First-principles data

compound & method & remark & result \\
\hline
Zn$_{0.875}$Cd$_{0.125}$S$_{0.6875}$Te$_{0.3125}$–CdMgS (Cd content 18.75%) heterointerface grown on GaAs(001) & HSE06 + SOC & - & E$_{c}$(Cd$_{0.1875}$Mg$_{0.8125}$S) - E$_{c}$(Zn$_{0.875}$Cd$_{0.125}$S$_{0.6875}$Te$_{0.3125}$) 0.273 eV; E$_{v}$(Zn$_{0.875}$Cd$_{0.125}$S$_{0.6875}$Te$_{0.3125}$) - E$_{v}$(Cd$_{0.1875}$Mg$_{0.8125}$S) 1.67 eV; theoretical band gap of Zn$_{0.875}$Cd$_{0.125}$S$_{0.6875}$Te$_{0.3125}$ 1.95 eV; theoretical band gap of Cd$_{0.1875}$Mg$_{0.8125}$S 3.89 eV \\
BaSn0.75Ti0.25O3/LaLuO3 on Ba0.5Sr0.5ZrO3(001) & a dielectric-dependent hybrid + SOC & this method failed a lab check: barrier for electrons & E$_{c}$(LaLuO$_{3}$) - E$_{c}$(BaSn$_{0.75}$Ti$_{0.25}$O$_{3}$) 3.03 eV \\
InGaP (In content 56.25%)–AlPSb (Sb content 62.5%) heterointerface grown on InP(001) & HSE06 + SOC & - & E$_{c}$(AlP$_{0.375}$Sb$_{0.625}$) - E$_{c}$(In$_{0.5625}$Ga$_{0.4375}$P) 0.306 eV; E$_{v}$(In$_{0.5625}$Ga$_{0.4375}$P) - E$_{v}$(AlP$_{0.375}$Sb$_{0.625}$) -0.283 eV; theoretical band gap of In$_{0.5625}$Ga$_{0.4375}$P 1.36 eV; theoretical band gap of AlP$_{0.375}$Sb$_{0.625}$ 1.38 eV \\
GaAs–Al$_{0.125}$Ga$_{0.875}$As$_{0.625}$P$_{0.375}$ heterointerface grown on GaAs(001) & HSE06 + SOC & - & E$_{c}$(Al$_{0.125}$Ga$_{0.875}$As$_{0.625}$P$_{0.375}$) - E$_{c}$(GaAs) 0.252 eV; E$_{v}$(GaAs) - E$_{v}$(Al$_{0.125}$Ga$_{0.875}$As$_{0.625}$P$_{0.375}$) 0.178 eV; theoretical band gap of GaAs 1.30 eV; theoretical band gap of Al$_{0.125}$Ga$_{0.875}$As$_{0.625}$P$_{0.375}$ 1.73 eV \\
Hg0.25Mg0.75S0.875Te0.125/AlP0.375Sb0.625 on InP(110) & HSE06 + SOC & this method failed a lab check: barrier for electrons & E$_{c}$(AlP$_{0.375}$Sb$_{0.625}$) - E$_{c}$(Hg$_{0.25}$Mg$_{0.75}$S$_{0.875}$Te$_{0.125}$) 0.483 eV \\
AlGaAs (Al content 50%)–AlAsP (P content 25%) heterointerface grown on GaAs(001) & HSE06 + SOC & - & E$_{c}$(AlAs$_{0.75}$P$_{0.25}$) - E$_{c}$(Al$_{0.5}$Ga$_{0.5}$As) -0.395 eV; E$_{v}$(Al$_{0.5}$Ga$_{0.5}$As) - E$_{v}$(AlAs$_{0.75}$P$_{0.25}$) 0.379 eV; theoretical band gap of Al$_{0.5}$Ga$_{0.5}$As 1.96 eV; theoretical band gap of AlAs$_{0.75}$P$_{0.25}$ 1.94 eV \\
InGaSb (In content 6.25%)–In$_{0.375}$Al$_{0.25}$Ga$_{0.375}$Sb heterointerface grown on InAs(001) & HSE06 + SOC & - & E$_{c}$(In$_{0.375}$Al$_{0.25}$Ga$_{0.375}$Sb) - E$_{c}$(In$_{0.0625}$Ga$_{0.9375}$Sb) 0.188 eV; E$_{v}$(In$_{0.0625}$Ga$_{0.9375}$Sb) - E$_{v}$(In$_{0.375}$Al$_{0.25}$Ga$_{0.375}$Sb) 0.00352 eV; theoretical band gap of In$_{0.0625}$Ga$_{0.9375}$Sb 0.516 eV; theoretical band gap of In$_{0.375}$Al$_{0.25}$Ga$_{0.375}$Sb 0.708 eV \\
In0.625Al0.375As0.875P0.125/In0.375Al0.625As on InP(001) & HSE06 + SOC & - & E$_{c}$(In$_{0.375}$Al$_{0.625}$As) - E$_{c}$(In$_{0.625}$Al$_{0.375}$As$_{0.875}$P$_{0.125}$) 0.299 eV; E$_{v}$(In$_{0.625}$Al$_{0.375}$As$_{0.875}$P$_{0.125}$) - E$_{v}$(In$_{0.375}$Al$_{0.625}$As) 0.0529 eV; theoretical band gap of In$_{0.625}$Al$_{0.375}$As$_{0.875}$P$_{0.125}$ 1.26 eV; theoretical band gap of In$_{0.375}$Al$_{0.625}$As 1.61 eV \\
AlAs–InAlAs (In content 81.25%) heterointerface grown on In$_{0.4375}$Ga$_{0.5625}$As(001) & HSE06 + SOC & - & E$_{c}$(In$_{0.8125}$Al$_{0.1875}$As) - E$_{c}$(AlAs) -0.516 eV; E$_{v}$(AlAs) - E$_{v}$(In$_{0.8125}$Al$_{0.1875}$As) -0.432 eV; theoretical band gap of AlAs 1.71 eV; theoretical band gap of In$_{0.8125}$Al$_{0.1875}$As 0.761 eV \\
InAs/InAs0.8125P0.1875 on InP0.75Sb0.25(001) & HSE06 + SOC & - & E$_{c}$(InAs$_{0.8125}$P$_{0.1875}$) - E$_{c}$(InAs) 0.0855 eV; E$_{v}$(InAs) - E$_{v}$(InAs$_{0.8125}$P$_{0.1875}$) 0.0868 eV; theoretical band gap of InAs 0.306 eV; theoretical band gap of InAs$_{0.8125}$P$_{0.1875}$ 0.478 eV \\
GaSb/Al0.9375Ga0.0625Sb on InAs0.75Sb0.25(001) & HSE06 + SOC & - & E$_{c}$(Al$_{0.9375}$Ga$_{0.0625}$Sb) - E$_{c}$(GaSb) 0.553 eV; E$_{v}$(GaSb) - E$_{v}$(Al$_{0.9375}$Ga$_{0.0625}$Sb) 0.483 eV; theoretical band gap of GaSb 0.401 eV; theoretical band gap of Al$_{0.9375}$Ga$_{0.0625}$Sb 1.44 eV \\
MgS–MgS$_{0.75}$Se$_{0.0625}$Te$_{0.1875}$ heterointerface grown on MgS$_{0.75}$Se$_{0.0625}$Te$_{0.1875}$(001) & HSE06 + SOC & - & E$_{c}$(MgS$_{0.75}$Se$_{0.0625}$Te$_{0.1875}$) - E$_{c}$(MgS) -0.0538 eV; E$_{v}$(MgS) - E$_{v}$(MgS$_{0.75}$Se$_{0.0625}$Te$_{0.1875}$) -0.955 eV; theoretical band gap of MgS 4.34 eV; theoretical band gap of MgS$_{0.75}$Se$_{0.0625}$Te$_{0.1875}$ 3.33 eV \\
Al0.1875Ga0.8125N/Al0.6875Ga0.3125N on Al0.1875Ga0.8125N(0001) & HSE06 + SOC & - & E$_{c}$(Al$_{0.6875}$Ga$_{0.3125}$N) - E$_{c}$(Al$_{0.1875}$Ga$_{0.8125}$N) 0.615 eV; theoretical band gap of Al$_{0.1875}$Ga$_{0.8125}$N 3.60 eV; theoretical band gap of Al$_{0.6875}$Ga$_{0.3125}$N 4.54 eV \\
KTaO$_{3}$–KTa$_{0.75}$Sb$_{0.25}$O$_{3}$ heterointerface grown on YInO$_{3}$(001) & a dielectric-dependent hybrid + SOC & this method failed a lab check: barrier for electrons & E$_{c}$(KTa$_{0.75}$Sb$_{0.25}$O$_{3}$) - E$_{c}$(KTaO$_{3}$) 0.196 eV \\
Al0.875Ga0.125Sb/AlAs0.0625Sb0.9375 on GaSb(001) & HSE06 + SOC & - & E$_{c}$(AlAs$_{0.0625}$Sb$_{0.9375}$) - E$_{c}$(Al$_{0.875}$Ga$_{0.125}$Sb) 0.00601 eV; E$_{v}$(Al$_{0.875}$Ga$_{0.125}$Sb) - E$_{v}$(AlAs$_{0.0625}$Sb$_{0.9375}$) 0.102 eV; theoretical band gap of Al$_{0.875}$Ga$_{0.125}$Sb 1.39 eV; theoretical band gap of AlAs$_{0.0625}$Sb$_{0.9375}$ 1.50 eV \\
K$_{0.5}$Ag$_{0.5}$NbO$_{3}$–SrTiO$_{3}$ heterointerface grown on SrTiO$_{3}$(001) & a dielectric-dependent hybrid + SOC & this method failed a lab check: barrier for electrons & E$_{c}$(SrTiO$_{3}$) - E$_{c}$(K$_{0.5}$Ag$_{0.5}$NbO$_{3}$) 0.602 eV \\